DFT results

| compound | symmetry | case | method | remark | result |
|---|---|---|---|---|---|
| TiSi$_{2}$GeO$_{8}$ | P$\bar{1}$ | - | r²SCAN | doubtful | electron effective mass m* 2.27 m0 |
| InAlO3 | R3c | - | GGA-PBE | - | calculated band gap E$_{g}$ 2.34 eV |
| Zn$_{2}$In$_{2}$O$_{5}$ | - | sheet, cell parameters taken from Cd$_{2}$In$_{2}$O$_{5}$ | GGA-PBEsol | - | mean NN distance 2.152 Å; height difference Δz between the highest and lowest atoms 9.020 Å; average distance from the Zn site to its 6 nearest neighbors 2.220 Å |
| BaSrHfTiO$_{6}$ | F$\bar{4}$3m | - | GGA-PBE | - | cell volume per atom 13.6 A^3/atom |